Simulation summary

Zr₅Ni₂Ir [No. 140], 193Ir Mössbauer parameters
functional: r2SCAN meta-GGA
Ir IS vs. Ir metal: 2.65 mm/s

SrIrGa₆ [No. 123], 193Ir Mössbauer parameters
functional: r2SCAN meta-GGA
Ir IS vs. Ir metal: 0.29 mm/s

Ir2ZnAl8 [C2/m], 193Ir Mössbauer spectrum
functional: r2SCAN meta-GGA
Ir IS vs. Ir metal: 0.59 mm/s

V₂IrPt₅ [No. 38], 193Ir Mössbauer parameters
functional: r2SCAN meta-GGA
Ir IS vs. Ir metal: 0.13 mm/s

Ti₄IrAl [No. 12], 193Ir Mössbauer parameters
functional: r2SCAN meta-GGA
Ir IS vs. Ir metal: 1.64 mm/s

Fe₃NiIr₂ [No. 65], 193Ir Mössbauer parameters
functional: r2SCAN meta-GGA
Ir IS vs. Ir metal: 0.73 mm/s

Y₄Ir₂In₅ [No. 10], 193Ir Mössbauer parameters
functional: r2SCAN meta-GGA
Ir IS vs. Ir metal: 1.49 mm/s

SrNiIr₂Ga₄ [No. 166], 193Ir Mössbauer parameters
functional: r2SCAN meta-GGA
Ir IS vs. Ir metal: 0.24 mm/s

ZrRh₂IrB [No. 123], 193Ir Mössbauer parameters
functional: r2SCAN meta-GGA
Ir IS vs. Ir metal: -0.06 mm/s

Sr₂RhIrZn₆ [No. 166], 193Ir Mössbauer parameters
functional: r2SCAN meta-GGA
Ir IS vs. Ir metal: 0.55 mm/s

LaIrGe [No. 194], 193Ir Mössbauer parameters
functional: r2SCAN meta-GGA
Ir IS vs. Ir metal: 0.91 mm/s

TiIrP [No. 62], 193Ir Mössbauer parameters
functional: r2SCAN meta-GGA
Ir IS vs. Ir metal: -0.40 mm/s